First-principles data

Q: What does r2SCAN shifted to the HSE06 gap give for orthorhombic Be$_3$Rb$_2$Se$_4$ [#72]?
A: The direct optical absorption onset E$_{onset}$ at 1 μm⁻¹ is 4.58 eV, the theoretical onset–gap separation (E$_{onset}$ − E$_{gap}$) is 0.72 eV, the direct optical absorption onset E$_{onset}$ at 10 μm⁻¹ is 4.98 eV, the linear absorption coefficient (direct transitions, 589 nm) is 0.00 per μm and the ideal PCE at 0.5 μm absorber thickness (direct transitions only) is 0.0 %.

Q: What does r2SCAN shifted to the HSE06 gap give for monoclinic Ba$_3$SiO$_8$PH [#5]?
A: The direct optical absorption onset E$_{onset}$ at 1 μm⁻¹ is 7.04 eV, the theoretical onset–gap separation (E$_{onset}$ − E$_{gap}$) is 0.19 eV, the direct optical absorption onset E$_{onset}$ at 10 μm⁻¹ is 7.42 eV, the linear absorption coefficient (direct transitions, 589 nm) is 0.00 per μm and the ideal PCE at 0.5 μm absorber thickness (direct transitions only) is 0.0 %.

Task: estimate the r2SCAN+rVV10 shifted to the HSE06 gap result for orthorhombic TiO$_7$I$_2$ [#36].
Answer: direct optical absorption onset E$_{onset}$ at 1 μm⁻¹ 3.90 eV, theoretical onset–gap separation (E$_{onset}$ − E$_{gap}$) 0.05 eV, direct optical absorption onset E$_{onset}$ at 10 μm⁻¹ 4.22 eV, linear absorption coefficient (direct transitions, 589 nm) 0.00 per μm and ideal PCE at 0.5 μm absorber thickness (direct transitions only) 0.1 %

Task: estimate the r2SCAN+rVV10 shifted to the HSE06 gap result for Tl2SnAs2O6 [P-3m1].
Answer: direct optical absorption onset E$_{onset}$ at 1 μm⁻¹ 3.44 eV, theoretical onset–gap separation (E$_{onset}$ − E$_{gap}$) 0.05 eV, direct optical absorption onset E$_{onset}$ at 10 μm⁻¹ 4.07 eV, linear absorption coefficient (direct transitions, 589 nm) 0.00 per μm and ideal PCE at 0.5 μm absorber thickness (direct transitions only) 1.5 %

Q: What does r2SCAN shifted to the HSE06 gap+SOC give for PbHClF2 [P21/m]?
A: The direct optical absorption onset E$_{onset}$ at 1 μm⁻¹ is 4.79 eV, the theoretical onset–gap separation (E$_{onset}$ − E$_{gap}$) is 0.13 eV, the direct optical absorption onset E$_{onset}$ at 10 μm⁻¹ is 4.97 eV, the linear absorption coefficient (direct transitions, 589 nm) is 0.00 per μm and the ideal PCE at 0.5 μm absorber thickness (direct transitions only) is 0.0 %.

Task: estimate the r2SCAN shifted to the HSE06 gap result for monoclinic NbCeRbO$_5$ [#15].
Answer: direct optical absorption onset E$_{onset}$ at 1 μm⁻¹ 4.53 eV, theoretical onset–gap separation (E$_{onset}$ − E$_{gap}$) 0.58 eV, direct optical absorption onset E$_{onset}$ at 10 μm⁻¹ 4.74 eV, linear absorption coefficient (direct transitions, 589 nm) 0.00 per μm and ideal PCE at 0.5 μm absorber thickness (direct transitions only) 0.0 %

Q: What does r2SCAN+rVV10 shifted to the HSE06 gap give for monoclinic C$_{10}$H$_8$I$_2$N$_2$O$_2$Pb [#15]?
A: The direct optical absorption onset E$_{onset}$ at 1 μm⁻¹ is 3.16 eV, the theoretical onset–gap separation (E$_{onset}$ − E$_{gap}$) is 0.07 eV, the direct optical absorption onset E$_{onset}$ at 10 μm⁻¹ is 3.64 eV, the linear absorption coefficient (direct transitions, 589 nm) is 0.00 per μm and the ideal PCE at 0.5 μm absorber thickness (direct transitions only) is 3.0 %.

Q: What does r2SCAN+rVV10 shifted to the HSE06 gap give for monoclinic Er$_2$TbCs$_3$S$_6$ [#12] (remark: 4f levels left out)?
A: The direct optical absorption onset E$_{onset}$ at 1 μm⁻¹ is 3.61 eV, the theoretical onset–gap separation (E$_{onset}$ − E$_{gap}$) is 0.62 eV, the direct optical absorption onset E$_{onset}$ at 10 μm⁻¹ is 3.77 eV, the linear absorption coefficient (direct transitions, 589 nm) is 0.00 per μm and the ideal PCE at 0.5 μm absorber thickness (direct transitions only) is 0.7 %.

Q: What does r2SCAN shifted to the HSE06 gap give for hexagonal barium monoxide [#194]?
A: The direct optical absorption onset E$_{onset}$ at 1 μm⁻¹ is 3.74 eV, the theoretical onset–gap separation (E$_{onset}$ − E$_{gap}$) is 0.07 eV, the direct optical absorption onset E$_{onset}$ at 10 μm⁻¹ is 4.63 eV, the linear absorption coefficient (direct transitions, 589 nm) is 0.00 per μm and the ideal PCE at 0.5 μm absorber thickness (direct transitions only) is 0.4 %.

Q: What does r2SCAN+U shifted to the HSE06 gap give for SrFe2(SeO3)4 [P2/m]?
A: The direct optical absorption onset E$_{onset}$ at 1 μm⁻¹ is 3.56 eV, the theoretical onset–gap separation (E$_{onset}$ − E$_{gap}$) is 0.09 eV, the direct optical absorption onset E$_{onset}$ at 10 μm⁻¹ is 4.17 eV, the linear absorption coefficient (direct transitions, 589 nm) is 0.00 per μm and the ideal PCE at 0.5 μm absorber thickness (direct transitions only) is 0.9 %.

Q: What does r2SCAN+U shifted to the HSE06 gap give for orthorhombic NiMgGeO$_4$ [#74]?
A: The direct optical absorption onset E$_{onset}$ at 1 μm⁻¹ is 5.08 eV, the theoretical onset–gap separation (E$_{onset}$ − E$_{gap}$) is 1.47 eV, the direct optical absorption onset E$_{onset}$ at 10 μm⁻¹ is 5.64 eV, the linear absorption coefficient (direct transitions, 589 nm) is 0.00 per μm and the ideal PCE at 0.5 μm absorber thickness (direct transitions only) is 0.0 %.

Task: estimate the r2SCAN shifted to the HSE06 gap result for orthorhombic Al$_2$Sr$_3$O$_5$Cl$_2$ [#19].
Answer: direct optical absorption onset E$_{onset}$ at 1 μm⁻¹ 6.20 eV, theoretical onset–gap separation (E$_{onset}$ − E$_{gap}$) 0.33 eV, direct optical absorption onset E$_{onset}$ at 10 μm⁻¹ 7.12 eV, linear absorption coefficient (direct transitions, 589 nm) 0.00 per μm and ideal PCE at 0.5 μm absorber thickness (direct transitions only) 0.0 %

Q: What does r2SCAN shifted to the HSE06 gap give for AgCuF3 [P63/mmc]?
A: The direct optical absorption onset E$_{onset}$ at 1 μm⁻¹ is 2.94 eV, the theoretical onset–gap separation (E$_{onset}$ − E$_{gap}$) is 0.11 eV, the direct optical absorption onset E$_{onset}$ at 10 μm⁻¹ is 3.24 eV, the linear absorption coefficient (direct transitions, 589 nm) is 0.00 per μm and the ideal PCE at 0.5 μm absorber thickness (direct transitions only) is 5.1 %.

Task: estimate the r2SCAN shifted to the HSE06 gap result for RbTb(SeO4)2 [P-3] (remark: 4f levels left out).
Answer: direct optical absorption onset E$_{onset}$ at 1 μm⁻¹ 6.69 eV, theoretical onset–gap separation (E$_{onset}$ − E$_{gap}$) 0.53 eV, direct optical absorption onset E$_{onset}$ at 10 μm⁻¹ 7.19 eV, linear absorption coefficient (direct transitions, 589 nm) 0.00 per μm and ideal PCE at 0.5 μm absorber thickness (direct transitions only) 0.0 %

Q: What does r2SCAN shifted to the HSE06 gap give for hexagonal YSrSi$_4$N$_7$ [#186]?
A: The direct optical absorption onset E$_{onset}$ at 1 μm⁻¹ is 4.72 eV, the theoretical onset–gap separation (E$_{onset}$ − E$_{gap}$) is 0.56 eV, the direct optical absorption onset E$_{onset}$ at 10 μm⁻¹ is 5.31 eV, the linear absorption coefficient (direct transitions, 589 nm) is 0.00 per μm and the ideal PCE at 0.5 μm absorber thickness (direct transitions only) is 0.0 %.

Q: What does r2SCAN shifted to the HSE06 gap give for clinopyroxene MgCaGe$_2$O$_6$?
A: The direct optical absorption onset E$_{onset}$ at 1 μm⁻¹ is 5.37 eV, the theoretical onset–gap separation (E$_{onset}$ − E$_{gap}$) is 0.20 eV, the direct optical absorption onset E$_{onset}$ at 10 μm⁻¹ is 6.19 eV, the linear absorption coefficient (direct transitions, 589 nm) is 0.00 per μm and the ideal PCE at 0.5 μm absorber thickness (direct transitions only) is 0.0 %.

Q: What does r2SCAN+rVV10 shifted to the HSE06 gap give for trigonal NpK$_2$Br$_6$ [#162]?
A: The direct optical absorption onset E$_{onset}$ at 1 μm⁻¹ is 3.79 eV, the theoretical onset–gap separation (E$_{onset}$ − E$_{gap}$) is 0.71 eV, the direct optical absorption onset E$_{onset}$ at 10 μm⁻¹ is 3.89 eV, the linear absorption coefficient (direct transitions, 589 nm) is 0.00 per μm and the ideal PCE at 0.5 μm absorber thickness (direct transitions only) is 0.5 %.

Q: What does r2SCAN shifted to the HSE06 gap+SOC give for Pb2MgSnCl8 [P2/m]?
A: The direct optical absorption onset E$_{onset}$ at 1 μm⁻¹ is 3.47 eV, the theoretical onset–gap separation (E$_{onset}$ − E$_{gap}$) is 0.25 eV, the direct optical absorption onset E$_{onset}$ at 10 μm⁻¹ is 3.66 eV, the linear absorption coefficient (direct transitions, 589 nm) is 0.00 per μm and the ideal PCE at 0.5 μm absorber thickness (direct transitions only) is 1.2 %.

Task: estimate the r2SCAN+rVV10 shifted to the HSE06 gap result for orthorhombic Cd$_3$PCl$_3$ [#62].
Answer: direct optical absorption onset E$_{onset}$ at 1 μm⁻¹ 3.18 eV, theoretical onset–gap separation (E$_{onset}$ − E$_{gap}$) 0.34 eV, direct optical absorption onset E$_{onset}$ at 10 μm⁻¹ 4.05 eV, linear absorption coefficient (direct transitions, 589 nm) 0.00 per μm and ideal PCE at 0.5 μm absorber thickness (direct transitions only) 2.9 %

Task: estimate the r2SCAN+rVV10 shifted to the HSE06 gap result for triclinic C$_{16}$H$_{19}$IO$_3$S [#2].
Answer: direct optical absorption onset E$_{onset}$ at 1 μm⁻¹ 4.30 eV, theoretical onset–gap separation (E$_{onset}$ − E$_{gap}$) 0.32 eV, direct optical absorption onset E$_{onset}$ at 10 μm⁻¹ 4.38 eV, linear absorption coefficient (direct transitions, 589 nm) 0.00 per μm and ideal PCE at 0.5 μm absorber thickness (direct transitions only) 0.0 %

Q: What does r2SCAN shifted to the HSE06 gap give for monoclinic SrBiBF$_{10}$ [#14]?
A: The direct optical absorption onset E$_{onset}$ at 1 μm⁻¹ is 5.39 eV, the theoretical onset–gap separation (E$_{onset}$ − E$_{gap}$) is 0.44 eV, the direct optical absorption onset E$_{onset}$ at 10 μm⁻¹ is 5.78 eV, the linear absorption coefficient (direct transitions, 589 nm) is 0.00 per μm and the ideal PCE at 0.5 μm absorber thickness (direct transitions only) is 0.0 %.

Task: estimate the r2SCAN+rVV10 shifted to the HSE06 gap result for rhombohedral YNaSe$_2$ [#166].
Answer: direct optical absorption onset E$_{onset}$ at 1 μm⁻¹ 3.74 eV, theoretical onset–gap separation (E$_{onset}$ − E$_{gap}$) 1.05 eV, direct optical absorption onset E$_{onset}$ at 10 μm⁻¹ 3.78 eV, linear absorption coefficient (direct transitions, 589 nm) 0.00 per μm and ideal PCE at 0.5 μm absorber thickness (direct transitions only) 0.3 %

Q: What does r2SCAN+rVV10 shifted to the HSE06 gap give for TlH3Cl6 [R3m]?
A: The direct optical absorption onset E$_{onset}$ at 1 μm⁻¹ is 3.36 eV, the theoretical onset–gap separation (E$_{onset}$ − E$_{gap}$) is 0.33 eV, the direct optical absorption onset E$_{onset}$ at 10 μm⁻¹ is 3.86 eV, the linear absorption coefficient (direct transitions, 589 nm) is 0.00 per μm and the ideal PCE at 0.5 μm absorber thickness (direct transitions only) is 1.8 %.

Task: estimate the r2SCAN+rVV10 shifted to the HSE06 gap result for K2Hg3Br8 [C2/m].
Answer: direct optical absorption onset E$_{onset}$ at 1 μm⁻¹ 3.69 eV, theoretical onset–gap separation (E$_{onset}$ − E$_{gap}$) 0.32 eV, direct optical absorption onset E$_{onset}$ at 10 μm⁻¹ 4.00 eV, linear absorption coefficient (direct transitions, 589 nm) 0.00 per μm and ideal PCE at 0.5 μm absorber thickness (direct transitions only) 0.5 %